First-principles data

Task: estimate the r2SCAN molecular dynamics result for one impact of a neutral 50 eV Ar atom on clean Cu(111) (normally incident on a substrate at 0 K, aimed 0.1 Å off the center of the widest hollow among the outermost atoms, along a line 1.36 and 1.47 Å from two top-layer copper atoms, depths from the outermost substrate atom, negative on the vacuum side) (remark: one trajectory, not a mean).
Answer: change in potential energy ΔU at t = 0.8 fs -0.03 eV, change in potential energy ΔU at t = 5 fs 0.01 eV, change in potential energy ΔU at t = 9.2 fs 0.38 eV, change in potential energy ΔU at t = 13.4 fs 1.94 eV, change in potential energy ΔU at t = 17.8 fs 7.65 eV and change in potential energy ΔU at t = 21.6 fs 18.22 eV

Task: estimate the r2SCAN molecular dynamics result for one impact of a neutral 15 eV He atom on clean W(100) (incident at 90° to the surface plane, undeflected path 1.41 Å from one W and 1.74 Å from a second, both in the topmost layer, target temperature 0 K, depth increasing inward from the highest host atom) (remark: one trajectory, not a mean).
Answer: change in potential energy ΔU at t = 84.8 fs 1.24 eV

Task: estimate the r2SCAN molecular dynamics result for one impact of a neutral 25 eV Ar atom on Si(100)-(2×1), with one Br on each dimer atom (incident along the normal, on a line that passes 0.93 Å from Br 2.1 Å above the top and 0.70 Å from Si at the top, slab at 0 K, depths below the host's highest atom, negative above it) (remark: one trajectory, not a mean).
Answer: change in potential energy ΔU at t = 201.9 fs 14.42 eV and change in potential energy ΔU at t = 495.9 fs 11.14 eV

Task: estimate the r2SCAN molecular dynamics result for one impact of a neutral 14.3 eV Xe atom on clean Pt(111) (45° off-normal incidence, aimed along a line 0.92 Å from one top-layer Pt atom and 1.05 Å from another, substrate temperature 0 K, depths relative to the highest substrate atom, negative above it) (remark: one trajectory, not a mean).
Answer: change in potential energy ΔU at t = 1.3 fs -0.06 eV, change in potential energy ΔU at t = 16.5 fs -0.10 eV, change in potential energy ΔU at t = 30.6 fs -0.12 eV, change in potential energy ΔU at t = 44.8 fs -0.04 eV, change in potential energy ΔU at t = 59 fs 0.34 eV and change in potential energy ΔU at t = 73.6 fs 2.04 eV

Task: estimate the r2SCAN molecular dynamics result for one impact of a neutral 35 eV Ar atom on NH₂- and NH-terminated a-Si₃N₄ (rearranged structure) (incident along the normal, aimed at a point 0.1 Å from the middle of the widest gap between the top atoms, on a line that passes 1.87 Å from H 2.1 Å below the top and 0.54 Å from N 3.1 Å below the top, slab at 0 K, depths below the host's highest atom, negative above it) (remark: the total energy wasn't well conserved; one trajectory, not a mean; a learned potential made the glass).
Answer: change in potential energy ΔU at t = 1 fs -0.04 eV, change in potential energy ΔU at t = 6 fs 0.02 eV, change in potential energy ΔU at t = 11 fs 0.69 eV, change in potential energy ΔU at t = 16.1 fs 4.60 eV, change in potential energy ΔU at t = 22 fs 12.25 eV and change in potential energy ΔU at t = 31.1 fs 12.53 eV

Q: What does r2SCAN molecular dynamics give for one impact of a neutral 14 eV Ar atom on graphite (0001) (45° off-normal incidence, aimed along a line 1.90 Å from one top-layer C atom and 0.92 Å from another, substrate temperature 0 K, depths relative to the highest substrate atom, negative above it) (remark: one trajectory, not a mean)?
A: The change in potential energy ΔU at t = 1.3 fs is -0.03 eV, the change in potential energy ΔU at t = 9.2 fs is 0.08 eV, the change in potential energy ΔU at t = 17.2 fs is 0.68 eV, the change in potential energy ΔU at t = 25.5 fs is 2.49 eV, the change in potential energy ΔU at t = 35 fs is 4.65 eV and the change in potential energy ΔU at t = 46.4 fs is 4.71 eV.

Task: estimate the r2SCAN molecular dynamics result for the recoil ejection of Al from the surface of bare RuAl(110) (kick along the outward normal to the Al atom, which has 6 Al-Ru and 4 Al-Al bonds to the surface and lies 0.01 Å below the highest atom, 1.00 nm² cell at 0 K, one trajectory after a recoil of 7.821 eV).
Answer: change in potential energy ΔU at t = 7.29 fs 0.53 eV, change in potential energy ΔU at t = 15 fs 1.59 eV, change in potential energy ΔU at t = 22 fs 2.69 eV, change in potential energy ΔU at t = 31.51 fs 3.95 eV, change in potential energy ΔU at t = 42.53 fs 4.86 eV and change in potential energy ΔU at t = 52.99 fs 5.42 eV

Task: estimate the r2SCAN molecular dynamics result for one impact of a neutral 25 eV Ar atom on non-crystalline SiO₂ having 1.4 free OH groups per nm² of surface (incident at 90° to the surface plane, undeflected path 0.34 Å from O and 1.46 Å from Si, respectively 0.6 and 1.2 Å beneath the highest host atom, depth positive below that atom, target temperature 0 K) (remark: the total energy wasn't well conserved; one trajectory, not a mean; a learned potential made the glass).
Answer: change in potential energy ΔU at t = 1.2 fs -0.02 eV, change in potential energy ΔU at t = 7.1 fs 0.16 eV, change in potential energy ΔU at t = 13.1 fs 1.96 eV, change in potential energy ΔU at t = 19.8 fs 8.48 eV, change in potential energy ΔU at t = 21.3 fs 8.94 eV and change in potential energy ΔU at t = 32 fs 9.89 eV

Task: estimate the r2SCAN molecular dynamics result for the recoil ejection of Ge from the surface of clean Si₀.₅Ge₀.₅(100) p(2x2) slab with tilted dimers (kick along the outward normal to the Ge atom, which has 1 Ge-Ge and 2 Ge-Si bonds to the surface and lies 0.01 Å below the highest atom, 1.22 nm² cell at 0 K, one trajectory after a recoil of 7.778 eV).
Answer: change in potential energy ΔU at t = 13.09 fs 0.85 eV, change in potential energy ΔU at t = 24.03 fs 2.09 eV, change in potential energy ΔU at t = 39.16 fs 3.51 eV, change in potential energy ΔU at t = 57.35 fs 4.47 eV, change in potential energy ΔU at t = 74.98 fs 4.99 eV and change in potential energy ΔU at t = 98.53 fs 5.54 eV

Task: estimate the r2SCAN molecular dynamics result for the recoil ejection of O from the surface of bare wurtzite ZnO(10-10) (7.07 eV primary knock-on atom O in the topmost position, 3 O–Zn bonds to the slab, directed along the normal toward vacuum, 1.34 nm² cell, 0 K, one simulation).
Answer: change in potential energy ΔU at t = 82.11 fs 6.04 eV

Task: estimate the r2SCAN molecular dynamics result for the recoil ejection of F from the surface of fluorinated α-Al2O3(0001), with 15.3 bridging F per nm² (9.357 eV primary knock-on atom F in the topmost position, 2 F–Al bonds to the slab, directed along the normal toward vacuum, 1.37 nm² cell, 0 K, one simulation).
Answer: change in potential energy ΔU at t = 5.65 fs 1.27 eV, change in potential energy ΔU at t = 11.98 fs 3.26 eV, change in potential energy ΔU at t = 18.1 fs 4.66 eV, change in potential energy ΔU at t = 26.81 fs 6.01 eV, change in potential energy ΔU at t = 37.33 fs 6.93 eV and change in potential energy ΔU at t = 49.78 fs 7.47 eV

Q: What does r2SCAN molecular dynamics give for one impact of a neutral 25 eV Ar atom on fluorinated monoclinic HfO₂(-111) surface with 18.3 F atoms per nm² (incident along the normal, aimed at a point 0.1 Å from the highest atom, which is F, on a line that passes 0.08 Å from F 1.8 Å above the top and 0.69 Å from Hf at the top, slab at 0 K, depths below the host's highest atom, negative above it) (remark: the total energy wasn't well conserved; one trajectory, not a mean)?
A: The change in potential energy ΔU at t = 97.9 fs is 14.45 eV, the change in potential energy ΔU at t = 138.3 fs is 12.83 eV and the change in potential energy ΔU at t = 390.3 fs is 8.67 eV.

Q: What does r2SCAN molecular dynamics give for one impact of a neutral 25 eV F atom on clean Ru(0001) (normal impact on a slab at 0 K, aimed 0.1 Å away from the topmost Ru, with a top Ru atom 0.10 Å off the incident axis and another Ru, 2.0 Å deep, 1.48 Å off it, signed depth from the topmost host atom, negative outward) (remark: one trajectory, not a mean)?
A: The change in potential energy ΔU at t = 25.4 fs is 2.05 eV, the change in potential energy ΔU at t = 66 fs is 9.08 eV and the change in potential energy ΔU at t = 107.6 fs is 10.12 eV.

Task: estimate the r2SCAN molecular dynamics result for one impact of a neutral 5 eV H atom on clean Mo(110) (normal incidence, impact parameters 0.87 Å to top-layer Mo and 0.84 Å to Mo at depth 2.1 Å, slab at 0 K, depth measured from the topmost host atom, positive inward) (remark: the total energy wasn't well conserved; one trajectory, not a mean; leaves out the loss to the electrons, which may be larger).
Answer: change in potential energy ΔU at t = 75.2 fs 0.25 eV

Task: estimate the r2SCAN molecular dynamics result for one impact of a neutral 25 eV Ar atom on monolayer MoS₂ (incident at 90° to the surface plane, undeflected path 1.44 Å from one S and 1.89 Å from a second, both in the topmost layer, target temperature 0 K, depth increasing inward from the highest host atom) (remark: one trajectory, not a mean).
Answer: change in potential energy ΔU at t = 1.2 fs -0.02 eV, change in potential energy ΔU at t = 7.1 fs 0.10 eV, change in potential energy ΔU at t = 13.1 fs 0.97 eV, change in potential energy ΔU at t = 19.2 fs 4.28 eV, change in potential energy ΔU at t = 26.3 fs 10.26 eV and change in potential energy ΔU at t = 38.3 fs 15.93 eV

Q: What does r2SCAN molecular dynamics give for the recoil ejection of Al from the surface of clean Al(100) (kick 25° from the outward normal at a random open azimuth to the Al atom, which has 8 Al-Al bonds to the surface and is outermost, 1.27 nm² cell at 0 K, one trajectory after a recoil of 5.666 eV)?
A: The change in potential energy ΔU at t = 77.48 fs is 3.10 eV, the change in potential energy ΔU at t = 95.29 fs is 3.51 eV, the change in potential energy ΔU at t = 117.26 fs is 3.80 eV and the change in potential energy ΔU at t = 145.65 fs is 3.98 eV.

Task: estimate the r2SCAN molecular dynamics result for the recoil ejection of O from the surface of adsorbate-free MgO(100) (11.16 eV primary knock-on atom O in the topmost position, 5 O–Mg bonds to the slab, directed along the normal toward vacuum, 1.41 nm² cell, 0 K, one simulation).
Answer: change in potential energy ΔU at t = 49.08 fs 8.89 eV and change in potential energy ΔU at t = 60.08 fs 9.18 eV

Q: What does r2SCAN molecular dynamics give for the recoil ejection of S from the surface of monolayer WS₂ (kick 25° from the outward normal at a random open azimuth to the S atom, which has 3 S-W bonds to the surface and is outermost, 1.39 nm² cell at 0 K, one trajectory after a recoil of 6.614 eV)?
A: The change in potential energy ΔU at t = 234.42 fs is 6.08 eV.